{"compound": "(0001) face of low quartz (α-SiO2), terminated by geminal silanols at 9.7 per nm²", "system": "C atom (in C4H12N, which has no bond to the surface; bonded to 3 H and C; one of 2 alike) of reacted HNEt2 (turned into C4H12N (with H from the slab, with no bond to the surface)), surface concentration Γ = 0.70 nm⁻²", "method": "r2SCAN ΔSCF on r2SCAN+rVV10 geometries", "remark": "not checked against measurements; other products may be lower", "core-level C 1s binding-energy shift (relative to C bonded to 3 H and C in gaseous HNEt2) [eV]": 0.47, "initial-state part of the C 1s shift (relative to C bonded to 3 H and C in gaseous HNEt2) [eV]": 1.28, "final-state (screening) part of the C 1s shift (relative to C bonded to 3 H and C in gaseous HNEt2) [eV]": -0.81}
{"compound": "free-standing (011) slab of polar orthorhombic (Pca21) ZrO2 with 8 cation layers", "system": "polar c axis, 1×2 supercell, 1 F⁻ adsorbed on the positive surface and as many O replaced by F on the negative surface per 76 Å² cell", "method": "one-shot HSE06 on r2SCAN+rVV10 orbitals and geometries", "remark": "not checked against measurements; it may have no barrier to the lower form; only metastable; the k-mesh can miss a band edge", "electron affinity (EA) on the face with positive polarisation charge [eV]": 2.61}
{"compound": "gaseous NiF(iPr-amd)", "system": "name: (N,N'-diisopropylacetamidinato)fluoronickel", "method": "PBE0-D3(BJ)//ωB97X-D3(BJ)", "remark": "not checked against measurements; a ground state's spin is unsure", "adiabatic IP [eV]": 7.43}
{"compound": "substitutional Cl on the O site in amorphous Ga-Zn-O (Ga:Zn = 5:1)", "system": "in place of an O atom that had three Ga nearest neighbors at 1.79, 1.88 and 1.91 Å", "method": "HISS", "remark": "a learned potential made the glass; not checked against measurements; one site in one model; the ion has left its site, so it's more like an interstitial near a neutral vacancy", "(+/-) transition level below the conduction band [eV]": 1.03}
{"compound": "Zn4SeS3", "space_group": "P-43m", "system": "Al on Zn's site, an ordered alloy, with the pure elements as reservoirs", "method": "r2SCAN with HSE06 band edges", "remark": "not checked against measurements", "formation energy (EF = Eg/2) [eV]": -0.56, "favored charge state for the Fermi level at the gap center [e]": 1}
{"compound": "HfZrO4", "space_group": "Pc", "system": "N on O's site next to W on Hf's site, polar orthorhombic phase, Hf and Zr in alternate (001) planes, charge -1, spin 1, on the O site with 2 Hf and 2 Zr at a mean 2.19 Å, about C1 symmetry, nucleus: Hf with 6 O at 2.06 to 2.24 Å and 1 N at 2.19 Å, 3.42 Å from the atom with the most spin", "method": "PBEsol on HSE06 geometries", "Voronoi spin population of the atom [electrons]": 0.014}
{"compound": "alpha-Al2O3", "space_group": "R-3c", "system": "Ni on Al's site, charge -1, spin 1, about C3 symmetry, nucleus: O with 3 Al at 1.81 to 1.92 Å and 1 Ni at 1.98 Å, 1.98 Å from the atom with the most spin, mean of 6 alike", "method": "HSE", "a_iso(¹⁷O) [MHz]": -20.3, "anisotropic ¹⁷O hyperfine coupling constant b (A∥ = a + 2b) [MHz]": -5.00, "eQV_zz/h at the ¹⁷O nucleus [MHz]": 2.29, "EFG asymmetry (Vxx − Vyy)/Vzz": 0.55, "Voronoi spin population of the atom [electrons]": 0.044, "s-orbital spin population in the atom's PAW sphere [electrons]": 0.005}
{"compound": "cubic GaP", "space_group": "F-43m", "system": "Na occupying an interstitial site at an APB on the (110) plane, boundary laterally shifted from the ideal geometry, q = +1, referenced to the defect's lowest-energy bulk site", "method": "PBEsol on rescaled r2SCAN geometries (VASP)", "remark": "not checked against measurements", "E_site at d = 1.0 Å from the fault center (neighbors: 5 Ga, 5 P) [eV]": -0.010, "E_site at d = 2.9 Å from the fault center (neighbors: 4 Ga, 6 P) [eV]": -0.098}
{"compound": "reactant complex of the gas-phase abstraction Co(Me-amd)2 + CH3 → Co(CH3NC(CH3)NCH2)(Me-amd) + CH4", "system": "triplet; Me-amd: N,N'-dimethylacetamidinate", "method": "PBE0-D3(BJ)//ωB97X-D3(BJ)", "remark": "not checked against measurements", "relative enthalpy at 298 K (vs. separated reactants) [kJ mol⁻¹]": -73.2}
{"compound": "monoclinic HfO2", "space_group": "P21/c", "system": "Lu on Hf's site next to a vacancy of O, charge 0, spin 1/2, on the O site with 3 Hf at a mean 2.08 Å, about C1 symmetry, nucleus: O with 2 Hf at 2.02 to 2.04 Å and 1 Lu at 2.21 Å, 3.67 Å from the atom with the most spin", "method": "HSE", "¹⁷O A-tensor eigenvalue of smallest magnitude [MHz]": -6.18, "¹⁷O principal hyperfine coupling constant (middle by magnitude) [MHz]": -6.36, "principal component of A(¹⁷O) with the largest absolute value [MHz]": -12.7, "core-polarisation term of the isotropic ¹⁷O HFCC [MHz]": 1.54}
{"compound": "aqueous oxidation of the Si-H bond of Si(OSiH3)2(SiH3)-H (a cluster model of silicon's native oxide) by peracetic acid with HF", "system": "1 mol dm⁻³ preassociated etchant, 3 further water molecules treated explicitly, oxidation in more than one elementary step", "method": "B3LYP-D4/C-PCM", "remark": "this method missed its lab check", "ΔG at 25 °C from the lower to the upper of the two points defining the ωB97M-V barrier [kJ mol⁻¹]": 88.1}
{"compound": "interstitial hydrogen close to the interface between Al2O3 and Al0.25Ga0.75N(0001)", "system": "N-face (000-1) Al0.25Ga0.75N/amorphous Al2O3 interface 2, 4.6 Å on the a-Al2O3 side, bonded to 1 O in charge state +1, to 1 Al in charge state -1", "method": "HISS", "remark": "one site in one model; its depth differs with its charge; the same calculation in HSE06 missed its lab check", "defect transition level (+1/-1) above EV of Al0.25Ga0.75N [eV]": 3.66}